compound	space group	case	functional	remark	a_iso(²⁷Al) [MHz]	²⁷Al dipolar hyperfine coupling b (A_∥ = a_iso + 2b) [MHz]
alpha-alumina	R-3c, #167	complex formed by an yttrium atom occupying an aluminum lattice site and an yttrium atom occupying an aluminum lattice site (Y_Al–Y_Al), charge +1, spin 1/2, about C1 symmetry, nucleus: Al with 6 O at 1.80 to 2.01 Å, 1.97 Å from the atom with the most spin	PBEsol on HSE06 geometries	the isotropic part lacks core polarization	-12.4	-0.52
w-aluminum nitride	-	complex formed by a zirconium atom occupying an aluminum lattice site and the nitrogen self-interstitial (Zr_Al–N_i), charge -1, spin 1/2, about C1 symmetry, nucleus: Al with 4 N at 1.76 to 1.91 Å, 3.36 Å from the atom with the most spin	r²SCAN on HSE06 geometries	this charge is never the stable one; the isotropic part lacks core polarization	-18.6	1.42